YIn3N4 (Cm) | r²SCAN+rVV10 | bulk modulus 134 GPa
ordered CdSe0.8S0.2 (R3m) | r²SCAN+rVV10 | magnetic moment 0.00 μB/atom
Sc4BiS2 (Cmcm) | r²SCAN+rVV10 | elongation of the equilibrium shape 1.23 | flatness of the equilibrium shape 1.012 | share of the equilibrium shape on its main form of face 52 % | mean surface energy of the equilibrium shape 1.05 J/m² | formation energy of a 5 nm particle -1.338 eV per atom | sphericity of the equilibrium shape 0.90
NiSi64 (R-3m) | r²SCAN | density 2.38 g/cm³ | energy above competing phases 28 meV/atom | cohesive energy 4.66 eV/atom
Mg2SnGeN4 (Pmn21), Ag_i center | the study of a defect (r²SCAN, against HSE06's band edges) | defect's formation energy in mid-gap, under the growth that favours it 4.02 eV | interstitial's formation energy in mid-gap, from its element 4.02 eV
BiAl(BO3)2 (C2) | r²SCAN | depth of the self-trapped hole's level 2.42 eV | hole self-trapping energy 0.852 eV
Ca2Cu (Pnma) | r²SCAN+rVV10 | formation energy -0.07 eV/atom
In3AsTeSe2 (Cm) | r²SCAN+rVV10 | formation energy -0.50 eV/atom
FeSb3O7 (C2221) | HSE | theoretical band gap 0.43 eV
AuSi (Pnma), (211) surface | r²SCAN+rVV10 (remark: perhaps lowered by a distortion) | surface energy 0.94 J/m2
LuMg4Ga2 (Cmmm) | r²SCAN | bulk modulus 55 GPa
Bi3SbTe6 (P21/m) | r²SCAN | shear modulus 7 GPa | Young's modulus 20 GPa
wurtz-kesterite Cu2ZnSiS4 | r²SCAN | shear modulus 39 GPa | Young's modulus 101 GPa
Nb3GaC (Cmcm) | r²SCAN | bulk modulus 209 GPa
Y2Ti2Co15 (R-3m) | r²SCAN | largest atomic moment 1.84 μB | magnetisation 1.00 T | size of the spin polarisation at Fermi level 40 %
ZnTiN2 (Pna21), Sb_Ti center | the study of a defect (r²SCAN, against HSE06's band edges) | defect's formation energy in mid-gap, under the growth that favours it 1.13 eV
Bi2Ge2Se5 (P-3m1) | the study of doping limits (r²SCAN+rVV10, against HSE06's band edges) | n-type doping limit below the conduction-band bottom 0.48 eV | p-type doping limit above the valence-band top 0.39 eV | higher doping limit 0.48 eV
Cd2Zn2Te3Se (11-1) surface (C2) | r²SCAN+rVV10 | semilocal electron affinity 4.19 eV | semilocal ionisation energy 5.51 eV
Zr4FeN2 (Cmcm) | r²SCAN | formation energy -1.16 eV/atom
CaGeSe2 (R-3m) | HSE | theoretical band gap 1.94 eV
PtTe5 (P-3m1) | r²SCAN+rVV10 | formation energy -0.15 eV/atom
Y15Bi16MoO48 (R3) | r²SCAN | density 7.32 g/cm³ | energy above competing phases 95 meV/atom | cohesive energy 5.46 eV/atom
Gd2Al3Si4 (Cmce) | r²SCAN (remark: the magnetic order is undecided) | magnetic moment 1.58 μB/atom
Ra4TiAs4 (P-43n) | the study of doping limits (r²SCAN+rVV10, against HSE06's band edges) | n-type doping limit below the conduction-band bottom 0.04 eV | p-type doping limit above the valence-band top -0.10 eV